First-principles data

[ωB97M-V/SMD//B3LYP-D4 with no outer waters] aqueous [Ba(C6H4O2)(H2O)8], distorted bicapped square antiprismatic, singlet, ligand bound by 2 phenolic O; ligand, in any protonation state: catecholate: highest Wiberg bond order from Ba to the ligand's phenolic O = 0.03, highest Wiberg bond index (WBI) between Ba and a coordinated water molecule = 0.04